Calculated properties

1. PbSrSn2O6 [P4/mmm]: PBE0@PBE calculated minimum vertical band gap 4.840 eV
2. rhombohedral AlIn4N5 [R-3m]: rSCAN calculated minimum vertical band gap 0.830 eV